DFT results

DFT (r2SCAN) predicts that the neutral Y(La) defect (site 1 of 3) in La5S8Y3 (space group R-3m) (pure-element reservoirs, 32-atom supercell) has a ΔE_f of 0.2 eV.